Q: What does HSE06 hybrid DFT give for Ag₂InGaS₄ [I4̄2m]?
A: The formation energy from the elements is -0.57 eV atom⁻¹.

Q: What does r2SCAN meta-GGA give for Hg₂Zn₂Se₃Te [C2]?
A: The formation energy from the elements is -0.49 eV atom⁻¹.

Task: estimate the vdW-DF2 result for NiZnGe₆N₆ [Fm3̄m] (remark: doubtful: it includes the strain energy of another functional's geometry).
Answer: formation energy from the elements 1.08 eV atom⁻¹

Task: estimate the rev-vdW-DF2 result for TiMoS2Te2 [P-6m2].
Answer: formation energy from the elements -0.78 eV atom⁻¹

Task: estimate the rev-vdW-DF2 result for C₄₆H₄₄N₆S₂ [P1̄] (remark: doubtful: it includes the strain energy of another functional's geometry).
Answer: formation energy from the elements 0.02 eV atom⁻¹

Q: What does DFT (PBEsol) give for FeMn₂Si₂ [Immm]?
A: The formation energy from the elements is -0.27 eV atom⁻¹.

Task: estimate the LAK result for CoPtNi2Si4 [Amm2] (Amm2 order with 60% unlike pairs) (remark: doubtful: it includes the strain energy of another functional's geometry).
Answer: formation energy from the elements -0.14 eV atom⁻¹

Q: What does r2SCAN meta-GGA give for CaZrSiGeO₇ [P1]?
A: The formation energy from the elements is -3.05 eV atom⁻¹.

Q: What does MS-B86bl give for Sn₂SO₅ [P4̄2₁c] (remark: doubtful: it includes the strain energy of another functional's geometry)?
A: The formation energy from the elements is -1.23 eV atom⁻¹.

Task: estimate the PET-OMat-S (machine-learned potential) result for BaIn [I4/mmm].
Answer: formation energy from the elements -0.43 eV atom⁻¹

Q: What does rVV10 give for CH₃Br [Cmc2₁]?
A: The formation energy from the elements is -0.27 eV atom⁻¹.

Task: estimate the r2SCAN meta-GGA result for SnGeSe₂ [Fd3̄m].
Answer: formation energy from the elements -0.26 eV atom⁻¹

Q: What does r2SCAN meta-GGA give for TiVO₃ [R3c]?
A: The formation energy from the elements is -3.02 eV atom⁻¹.

Q: What does PET-OMat-S (machine-learned potential) give for Hg₂Zn₄SeTe₅ [P3m1]?
A: The formation energy from the elements is -0.37 eV atom⁻¹.

Q: What does SCAN give for CdMgSe₂ [P3m1] (remark: doubtful: it includes the strain energy of another functional's geometry)?
A: The formation energy from the elements is -1.07 eV atom⁻¹.

Q: What does TM give for La₃Cu [Imm2] (remark: doubtful: it includes the strain energy of another functional's geometry)?
A: The formation energy from the elements is 0.02 eV atom⁻¹.

Q: What does vdW-DF-C09 give for BaZn₂As₂ [P3̄m1]?
A: The formation energy from the elements is -0.65 eV atom⁻¹.

Q: What does LAK give for SrMn₂O₈ [P3̄m1] (remark: doubtful: it includes the strain energy of another functional's geometry)?
A: The formation energy from the elements is -1.58 eV atom⁻¹.

Q: What does DFT (PBEsol) give for η-AuSn4 [Ccce]?
A: The formation energy from the elements is -0.13 eV atom⁻¹.
In experiments on AuSn4 (η, Aea2), the formation enthalpy is -38.7 kJ/mol (273 K).

Q: What does PET-OMAD-S (machine-learned potential) give for Li₃AgSc₄Se₈ [P3̄m1]?
A: The formation energy from the elements is -1.48 eV atom⁻¹.

Q: What does rVV10 give for C10H6Al2F4N4 [C2/m]?
A: The formation energy from the elements is -0.64 eV atom⁻¹.

Task: estimate the MS1 result for Ir2GaB [Cmcm] (remark: doubtful: it includes the strain energy of another functional's geometry).
Answer: formation energy from the elements -0.25 eV atom⁻¹

Q: What does DFT (PBEsol) give for Li2MgY3S6 [C2/m]?
A: The formation energy from the elements is -1.88 eV atom⁻¹.

Task: estimate the DFT (PBEsol) result for Ag₁₂In₃Au [Fmm2].
Answer: formation energy from the elements -0.07 eV atom⁻¹

Q: What does PET-OMat-S (machine-learned potential) give for ScCu4As2 [P42/mnm]?
A: The formation energy from the elements is -0.34 eV atom⁻¹.

Task: estimate the TPSS result for Au₂AlBO₄ [I4̄] (remark: doubtful: it includes the strain energy of another functional's geometry).
Answer: formation energy from the elements -1.39 eV atom⁻¹

Task: estimate the DFT (PBEsol) result for BaLuTe2F [P4/mmm].
Answer: formation energy from the elements -2.19 eV atom⁻¹

Q: What does DFT (PBEsol) give for Mn₅Rh [Cmmm]?
A: The formation energy from the elements is -0.06 eV atom⁻¹.

Q: What does SevenNet-0 (machine-learned potential) give for IrPt [I4₁/amd]?
A: The formation energy from the elements is 0.08 eV atom⁻¹.

Task: estimate the PET-OMat-S (machine-learned potential) result for Zr₃PdSi₃ [C2/m].
Answer: formation energy from the elements -0.94 eV atom⁻¹

Task: estimate the r2SCAN meta-GGA result for AuSbSe [C2/m].
Answer: formation energy from the elements -0.12 eV atom⁻¹

Q: What does r2SCAN meta-GGA give for Ga₄Al₃N₄As₃ [Imm2]?
A: The formation energy from the elements is -0.59 eV atom⁻¹.